Computed values

Formula & Space group & System & Method & Remark & net spin within the atom's Voronoi cell [electrons] & Spin-up minus spin-down s occupation in the atom's PAW sphere [electrons] & Site-projected net spin of p character (PAW sphere) [electrons] & Atomic d spin population ρ_d (PAW sphere) [electrons] \\
\hline
diamond cubic Si & Fd-3m & As on Si's site next to Pt on Si's site, charge -1, spin 1, about C3v symmetry, nucleus: Si with 4 Si at 2.36 to 2.37 Å, 3.8 Å from the atom with the most spin, mean of 6 alike & HSE06 & the ground state is unsure; sensitive to the k-mesh & 0.047 & 0.004 & 0.008 & 0.004 \\